Simulation summary

Crystal & System & Functional & Remark & Result \\
\hline
Si0.5Ge0.5(100)-(2 × 1) with singly H-capped dimer atoms and 6.5 × 10¹⁴ cm⁻² of H replaced by F & recoil ejection of Si from the surface, kick along the outward normal to the Si atom and not to its ligands, which has 3 Si-F and 1 Si-Ge bonds to the surface or its ligands and lies 0.98 Å below the highest atom, 1.22 nm² cell at 0 K, one trajectory after a recoil of 5.487 eV, the departing fragment being the kicked atoms with any ligands that hung on them, less any that have broken away & r2SCAN molecular dynamics & - & force pulling the departing fragment back (at 29.43 fs) 0.76 eV/Å; force pulling the departing fragment back (at 58.85 fs) 0.13 eV/Å \\
fluorinated wurtzite ZnO(0001), with 5.6 bridging F per nm² & recoil ejection of ZnF from the surface, kick along the outward normal to the group ZnF as a whole with ligands that it shared with its neighbours, which has 3 Zn-O, 1 Zn-F and 2 F-Zn bonds to the surface and whose Zn lies 1.10 Å below the highest atom, 1.08 nm² cell at 0 K, one trajectory after a recoil of 6.233 eV, the departing fragment being the kicked atoms with any ligands that hung on them, less any that have broken away & r2SCAN molecular dynamics & may be off, as the trajectory didn't conserve energy well & force pulling the departing fragment back (at 198.92 fs) 1.79 eV/Å \\